a collision-limit estimate on ωB97M(2)//PBE0-D3(BJ) run on gas-phase reaction GaCl2(NMe2) → GaCl(NMe2) + Cl (remark: not checked against measurements) finished: log10 of the upper limit to the high-pressure-limit rate constant (s⁻¹) at 200 °C = -29.6, log10 of the upper limit to the high-pressure-limit rate constant (s⁻¹) at 300 °C = -21.4, log10 of the upper limit to the high-pressure-limit rate constant (s⁻¹) at 400 °C = -15.7
a collision-limit estimate on PBE0-D3(BJ) run on gas-phase reaction Os(CO)3 → Os(CO)2 + CO (remark: not checked against measurements; spin-orbit coupling is treated only roughly; a ground state's spin is unsure) finished: log10 of the upper limit to the high-pressure-limit rate constant (s⁻¹) at 200 °C = -8.5, log10 of the upper limit to the high-pressure-limit rate constant (s⁻¹) at 300 °C = -4.1, log10 of the upper limit to the high-pressure-limit rate constant (s⁻¹) at 400 °C = -1.1
a collision-limit estimate on ωB97M(2)//PBE0-D3(BJ) run on the gas-phase reaction CuCp(NH3) → CuCp + NH3 (remark: not checked against measurements) finished: log10 of the upper limit to the high-pressure-limit rate constant (s⁻¹) at 200 °C = -2.1, log10 of the upper limit to the high-pressure-limit rate constant (s⁻¹) at 300 °C = 1.0, log10 of the upper limit to the high-pressure-limit rate constant (s⁻¹) at 400 °C = 3.2
a collision-limit estimate on ωB97M-V//PBE0-D3(BJ) run on gas-phase reaction AlCl2(NMe2) → AlCl(NMe2) + Cl (remark: not checked against measurements) finished: log10 of the upper limit to the high-pressure-limit rate constant (s⁻¹) at 200 °C = -38.5, log10 of the upper limit to the high-pressure-limit rate constant (s⁻¹) at 300 °C = -28.8, log10 of the upper limit to the high-pressure-limit rate constant (s⁻¹) at 400 °C = -22.0
a collision-limit estimate on r²SCAN-D4//PBE0-D3(BJ) run on the gas-phase reaction TeMeF → TeMe + F (remark: not checked against measurements; spin-orbit coupling is treated only roughly) finished: log10 of the upper limit to the high-pressure-limit rate constant (s⁻¹) at 200 °C = -22.1, log10 of the upper limit to the high-pressure-limit rate constant (s⁻¹) at 300 °C = -15.4, log10 of the upper limit to the high-pressure-limit rate constant (s⁻¹) at 400 °C = -10.7
a collision-limit estimate on ωB97M-V//PBE0-D3(BJ) run on gas-phase reaction SnMe3Et → SnMe3 + Et (remark: not checked against measurements) finished: log10 of the upper limit to the high-pressure-limit rate constant (s⁻¹) at 200 °C = -10.8, log10 of the upper limit to the high-pressure-limit rate constant (s⁻¹) at 300 °C = -5.5, log10 of the upper limit to the high-pressure-limit rate constant (s⁻¹) at 400 °C = -1.8
a collision-limit estimate on r²SCAN-D4//PBE0-D3(BJ) run on gas-phase reaction GeHEt3 → GeHEt2 + Et (remark: not checked against measurements) finished: log10 of the upper limit to the high-pressure-limit rate constant (s⁻¹) at 200 °C = -11.2, log10 of the upper limit to the high-pressure-limit rate constant (s⁻¹) at 300 °C = -5.6, log10 of the upper limit to the high-pressure-limit rate constant (s⁻¹) at 400 °C = -1.7
a collision-limit estimate on CCSD(T)//PBE0-D3(BJ) run on gas-phase reaction SbH2(tBu) → SbH2 + tBu (remark: not checked against measurements) finished: log10 of the upper limit to the high-pressure-limit rate constant (s⁻¹) at 200 °C = -4.3, log10 of the upper limit to the high-pressure-limit rate constant (s⁻¹) at 300 °C = -0.3, log10 of the upper limit to the high-pressure-limit rate constant (s⁻¹) at 400 °C = 2.6